DFT results

formula, system, theory, remark, result
ZnSe (F-43m) at a substitutional Ga doping level of 6.9×10²⁰ cm⁻³ (Zn-site dopant fraction x = 3.12%), "neutral dopants in a periodic supercell, undoped r2SCAN lattice parameters", r²SCAN, not checked against measurements, average relative lattice constant change expected on relaxing the supercell 0.253 %; dopant-induced linear strain normalized to dopant density 3.68 Å3; theoretical bandgap variation arising from impurity-induced lattice strain alone -0.033 eV
a-InGaO (In:Ga = 1:2), "O atom (neighbours Ga at 1.90 Å (which has 5 O), Ga at 1.91 Å (5 O), In at 2.15 Å (5 O)), pristine, quenched model 5, 1 eV broadening, energies calibrated against the measured ZnO peak", r2SCAN with a full core hole, not checked against measurements; a learned potential made the glass, absolute height of the 1st of 3 peaks in the oxygen K-edge absorption spectrum 1.05 Mb; X-ray absorption cross-section σ at the 2nd of 3 O K-edge peaks 0.63 Mb; O K-edge absorption cross section at the 3rd of 3 peaks 0.95 Mb